| Crystal | Symmetry | System | Theory | Average outward relaxation of the first-neighbor shell around the defect [Å] | Displacement d_max of the most displaced host atom [Å] |
|---|---|---|---|---|---|
| La6SnO12 | R-3 | neutral vacant lanthanum site, supercell of 38 atoms | GGA-PBEsol | 0.343 | 0.559 |
| HfIrGe | P63mc | neutral Hf vacancy, 36-atom cell | r²SCAN | -0.050 | 0.161 |
| VCrPd14 | P4/mmm | neutral vacant palladium site (site 2 of 5), supercell of 32 atoms | r²SCAN | -0.031 | 0.035 |
| Ta4NbV3C8 | Pmm2 | neutral vacant tantalum site (site 2 of 3), supercell of 32 atoms | r²SCAN | 0.023 | 0.163 |
| Sc3Zr3FeBi2 | P-62m | neutral vacant scandium site, supercell of 27 atoms | r²SCAN | -0.025 | 0.411 |
| GaAl4P4As | Cm | neutral vacant phosphorus site (site 1 of 4), supercell of 30 atoms | r²SCAN | -0.174 | 0.244 |
| Zr4AgZn | P4/mmm | neutral Zn-on-Ag antisite, 24-atom cell | r²SCAN | -0.020 | 0.032 |
| Na4BrI3 | Pm-3m | neutral vacant bromine site, supercell of 32 atoms | r²SCAN | 0.103 | 0.103 |